{"formula": "Y₂RhAu", "sg": "No. 38", "xc": "r²SCAN", "nearest neighbours (Y–Rh) [Å]": 2.81, "nearest neighbours (Rh–Au) [Å]": 2.89, "nearest neighbours (Y–Au) [Å]": 2.95}
{"formula": "EuIr₄B₄", "sg": "No. 86", "xc": "r²SCAN", "nearest neighbours (B–B) [Å]": 1.87, "nearest neighbours (Ir–B) [Å]": 2.10, "nearest neighbours (Eu–B) [Å]": 2.90}
{"formula": "MgIn₂IrO₆", "sg": "No. 146", "xc": "r²SCAN", "nearest neighbours (Ir–O) [Å]": 2.02, "nearest neighbours (Mg–O) [Å]": 2.04, "nearest neighbours (In–O) [Å]": 2.12}
{"formula": "Sc₂Zr₂Co₃", "sg": "No. 199", "xc": "r²SCAN", "nearest neighbours (Sc–Co) [Å]": 2.50, "nearest neighbours (Zr–Co) [Å]": 2.62}
{"formula": "Y₂NpPuO₈", "sg": "No. 47", "xc": "r²SCAN", "nearest neighbours (Np–O) [Å]": 2.17, "nearest neighbours (Pu–O) [Å]": 2.30, "nearest neighbours (Y–O) [Å]": 2.31}
{"formula": "Sr₄Al₆PoO₁₂", "sg": "No. 217", "xc": "r²SCAN", "nearest neighbours (Al–O) [Å]": 1.74, "nearest neighbours (Sr–O) [Å]": 2.53, "nearest neighbours (Sr–Po) [Å]": 3.50}
{"formula": "Ca₂Pd₇Al₁₂", "sg": "No. 174", "xc": "r²SCAN", "nearest neighbours (Pd–Al) [Å]": 2.50, "nearest neighbours (Ca–Al) [Å]": 3.19, "nearest neighbours (Ca–Pd) [Å]": 3.21}
{"formula": "Cu₆Al", "sg": "No. 148", "xc": "r²SCAN", "nearest neighbours (Cu–Cu) [Å]": 2.45, "nearest neighbours (Cu–Al) [Å]": 2.52}